Calculated properties

formula & symmetry & observed & functional & remark & result \\
\hline
Rb$_2$V$_2$BrCl$_5$ & Amm2 & - & HSE06 hybrid DFT & not the ground state; doubtful: the run may have ended in a false, metastable or unconverged electronic or spin state & net spin moment 0.50 μ_B/atom \\
In$_5$N$_3$Sb$_2$ & R$\bar{3}$m & - & r2SCAN meta-GGA & - & density of states within about 0.2 eV of the Fermi energy 0.284 states/eV per atom \\
Mg$_3$Sn$_2$Se$_5$ & R$\bar{3}$m & - & HSE06 hybrid DFT & - & calculated minimum vertical band gap 1.181 eV; directional harmonic mean hole mass ⟨1/m$_h$*⟩⁻¹ 0.307 m₀ \\
FeTe & Fm$\bar{3}$m & FeTe (P4/nmm): ordered moment = 2.3 μB (for Fe, approximate) & DFT (PBEsol) & not the ground state & density of states within about 0.2 eV of the Fermi energy 2.176 states/eV per atom; ⟨v$_F$⟩ 2.229 10⁵ m/s; spin polarization near E$_F$ -75.57 %; maximum site-projected spin moment 2.324 μB \\